Ga4C3 (space group R-3m), under biaxial strain of -1.6% in the (0001) plane; PET-OMat-S (machine-learned potential); total energy per atom referenced to zero strain: 7.541 meV per atom; avg. in-plane stress (+ = tension): -6.128 GPa
Ti3Ru (space group Cmcm); r2SCAN; mass per unit volume: 6.515 g/cm^3; average distance from each atom to its closest neighbor: 2.640 Å; a: 6.460 Å; unit-cell parameter b: 8.968 Å; cell length c: 4.306 Å; shortest distance between ruthenium and a neighbouring atom: 2.627 Å